DFT results

Within DFT-HSE06, As substituting for S in Mg5SSe4 in Immm (1 in 7) is found to have an a-axis length of 3.849 Å, a lattice constant b of 5.425 Å, a c-axis lattice parameter of 19.09 Å, an average of the 6 shortest interatomic distances from the doping site of 2.742 Å and an atomic volume change ΔΩ/Ω_0 of 0.568 %.
Within vdW-DF-C09, the (100) HfCa2O4 surface in No. 55 (slab thickness = 8.5 Å) is found to have a valence band maximum below the vacuum level of 5.46 eV.
Within DFT-r2SCAN, AlZn3 in No. 166 is found to have an a-axis length of 2.817 Å, a c-axis lattice parameter of 25.86 Å, a volumetric mass density of 6.254 g/cm3, a mean NN distance of 2.687 Å and a shortest interatomic distance of 2.673 Å.
Within DFT-HSE06, Co7Ge2Si2 in P3m1 is found to have an electronic density of states near the Fermi level (within about 0.4 eV) of 0.263 states/eV per atom, a spin polarization near the Fermi level of -28.79 % and a maximum local spin moment of 1.972 μB.
Within DFT-HSE06, In2CoZr6 in No. 189 is found to have an electronic density of states near the Fermi level (within about 0.4 eV) of 0.875 states/eV per atom.
Within DFT-PBEsol, a neutral tellurium-on-selenium antisite defect (Te_Se) (next to 3 Sb) in a sheet of BiSbTe2Se (20-atom supercell, referenced to the pure elements) is found to have a ΔE_f of 0.18 eV.
the (110) V2Ga2O7 surface in No. 12 (slab thickness = 4.9 Å) was studied in DFT-PBEsol, where its maximum local spin moment equals 0.754 μB.
La substituting for Y (site 1 of 4) in Y4Al4O11 in Pm (1 in 8) was studied in DFT-r2SCAN, where its a-axis length equals 5.213 Å, its lattice constant b equals 7.374 Å, its c-axis lattice parameter equals 5.315 Å, its average of the 8 shortest interatomic distances from the doping site equals 2.514 Å and its atomic volume change ΔΩ/Ω_0 equals 0.962 %.
The neutral carbon interstitial (C_i) in IrTiGe in No. 62 (24-atom supercell) was studied in r2SCAN+SOC, where its electronic density of states near the Fermi level (within about 0.4 eV) equals 0.573 states/eV per atom.
Within DFT-HSE06, the (11-20) SnAu2Sb surface in No. 166 (slab thickness = 14.2 Å) (remark: doubtful: it includes the strain energy of another functional's geometry) is found to have a surface energy σ of 0.60 J m⁻².
the (101) scheelite-type yttrium orthovanadate surface (slab thickness = 13.7 Å) was studied in AM05, where its electron affinity equals 2.66 eV.
Within DFT-PBEsol, Ni2La3N3SbP in No. 63 is found to have an electronic density of states near the Fermi level (within about 0.4 eV) of 0.335 states/eV per atom and a ΔH_mix relative to La3Ni2N3P2 (I4/mmm) and La3Ni2N3Sb2 (I4/mmm) of 19.01 meV per atom.
Ni4Y2GeAs3 in No. 115 was studied in DFT-HSE06, where its compression modulus equals 134 GPa.
AlCrTaC in No. 187 was studied in DFT-PBEsol, where its transverse elastic wave velocity in the polycrystal equals 3.760 km/s and its θ_D^el equals 532.6 K.
Sulfur at the oxygen position (S_O) in RhBaSbO6 in No. 149 (doped with 5.56% sulfur) was studied in DFT-r2SCAN, where its a-axis length equals 5.318 Å, its c-axis lattice parameter equals 5.820 Å, its average of the 2 shortest interatomic distances from the doping site equals 2.352 Å and its atomic volume change ΔΩ/Ω_0 equals 2.566 %.
Within DFT (LDA), the (11-20) Hf2CSn surface in No. 160 (slab thickness = 6.6 Å) is found to have an electron work function of 3.82 eV.